Calculations on a neutral vacant Co site in In3Co2 [#164] (30-atom cell) with r²SCAN yield a mean outward relaxation of the nearest neighbours around the defect of -0.017 Å.

With r²SCAN, we obtain for a neutral Cu vacancy in Rh4CuAl3 [R-3m] (32-atom cell) a mean outward relaxation of the nearest neighbours around the defect of -0.017 Å and a maximum host-atom displacement of 0.023 Å.

Calculations on a neutral Sc-on-Ru antisite in ScRu2Ga2 [P4/mbm] (30-atom cell) with r²SCAN (remark: doubtful: the cell's symmetry or starting geometry may have kept it from a lower structure) yield a mean outward relaxation of the nearest neighbours around the defect of 0.113 Å and a maximum host-atom displacement of 0.211 Å.

Calculations on a neutral vacant La site in LaGe5 [#71] (24-atom cell) with r²SCAN yield a mean outward relaxation of the nearest neighbours around the defect of -0.055 Å and a maximum host-atom displacement of 0.288 Å.

With GGA-PBEsol, we obtain for a neutral vacant Al site in ordered Ga0.75Al0.25N [#121] (32-atom cell) a mean outward relaxation of the nearest neighbours around the defect of 0.282 Å and a maximum host-atom displacement of 0.285 Å.

With r²SCAN, we obtain for a neutral Fe antisite on the Pd site (next to 12 Pd) in Pd7Fe [#225] (32-atom cell) a mean outward relaxation of the nearest neighbours around the defect of -0.036 Å and a maximum host-atom displacement of 0.036 Å.

With r²SCAN, we obtain for a neutral vacant Hf site (next to 3 C and 3 N) in HfCrCN [#156] (48-atom cell) a mean outward relaxation of the nearest neighbours around the defect of 0.119 Å and a maximum host-atom displacement of 0.148 Å.

Calculations on a neutral vacant Ca site in SnAl5Ca2Sr3 [#187] (33-atom cell) with r²SCAN yield a mean outward relaxation of the nearest neighbours around the defect of 0.009 Å and a maximum host-atom displacement of 0.401 Å.

With r²SCAN, we obtain for a neutral vacant Nb site (site 1 of 4) in MoNb4CN4 [#156] (40-atom cell) a mean outward relaxation of the nearest neighbours around the defect of 0.064 Å and a maximum host-atom displacement of 0.155 Å.

With r²SCAN, we obtain for a neutral Au antisite on the Pd site (site 3 of 3) in AuPd5 [#12] (36-atom cell) a mean outward relaxation of the nearest neighbours around the defect of 0.015 Å and a maximum host-atom displacement of 0.020 Å.

With r²SCAN, we obtain for a neutral vacant Ir site (8-fold site) in Ga2Ir3La3 [#11] (32-atom cell) a mean outward relaxation of the nearest neighbours around the defect of 0.052 Å and a maximum host-atom displacement of 0.134 Å.

With r²SCAN+D3(BJ), we obtain for a neutral Se antisite on the Te site (3-fold site) in Te2Se [#160] (48-atom cell) a mean outward relaxation of the nearest neighbours around the defect of -0.026 Å and a maximum host-atom displacement of 0.063 Å.

Calculations on a neutral vacant Ni site (site 3 of 3) in Bi8Ni3Y4 [#115] (30-atom cell) with r²SCAN yield a mean outward relaxation of the nearest neighbours around the defect of -0.113 Å and a maximum host-atom displacement of 0.116 Å.

Calculations on a neutral Sc vacancy (site 2 of 2) in Y2Sc3GaN6 [C2/m] (36-atom cell) with r²SCAN yield a mean outward relaxation of the nearest neighbours around the defect of 0.192 Å and a maximum host-atom displacement of 0.429 Å.

With r²SCAN, we obtain for a neutral vacant Cu site in Al2CuPt2 [#127] (30-atom cell) a mean outward relaxation of the nearest neighbours around the defect of 0.006 Å and a maximum host-atom displacement of 0.090 Å.

With r²SCAN, we obtain for a neutral vacant Sc site (site 2 of 5) in Sc5Te2 [#63] (28-atom cell) a mean outward relaxation of the nearest neighbours around the defect of -0.026 Å and a maximum host-atom displacement of 0.063 Å.

With r²SCAN, we obtain for a neutral vacant vanadium site in V2SrBa2O8 [#166] (26-atom cell) (remark: doubtful: the cell's symmetry or starting geometry may have kept it from a lower structure) a mean outward relaxation of the nearest neighbours around the defect of -0.487 Å and a maximum host-atom displacement of 1.811 Å.

Calculations on a neutral vacant Sn site (site 2 of 2) in Sn3U [#123] (32-atom cell) with GGA-PBEsol yield a mean outward relaxation of the nearest neighbours around the defect of -0.051 Å and a maximum host-atom displacement of 0.109 Å.

With r²SCAN, we obtain for a neutral vacant Pd site (next to 4 Fe and 8 Pd) in Pd6FeW [#123] (32-atom cell) a mean outward relaxation of the nearest neighbours around the defect of -0.029 Å and a maximum host-atom displacement of 0.030 Å.

With r²SCAN, we obtain for a neutral vacant S site (site 3 of 3) in Y8S7 [#139] (30-atom cell) a mean outward relaxation of the nearest neighbours around the defect of 0.006 Å and a maximum host-atom displacement of 0.047 Å.

With r²SCAN, we obtain for a neutral In vacancy (next to 3 As and 1 P) in In2Ga2PAs3 [Pm] (32-atom cell) a mean outward relaxation of the nearest neighbours around the defect of -0.311 Å and a maximum host-atom displacement of 0.494 Å.

Calculations on a neutral Sb vacancy (site 1 of 3) in Ga2Al6As5Sb3 [Cm] (48-atom cell) with r²SCAN yield a mean outward relaxation of the nearest neighbours around the defect of -0.355 Å and a maximum host-atom displacement of 0.491 Å.

Calculations on a neutral vacant Cd site (site 3 of 5) in Cd5MgSeTe5 [#6] (24-atom cell) with GGA-PBEsol yield a mean outward relaxation of the nearest neighbours around the defect of -0.253 Å and a maximum host-atom displacement of 0.295 Å.

Calculations on a neutral Hf antisite on the Ti site in TiHf2Te6 [#148] (36-atom cell) with r²SCAN+D3(BJ) yield a mean outward relaxation of the nearest neighbours around the defect of 0.071 Å and a maximum host-atom displacement of 0.072 Å.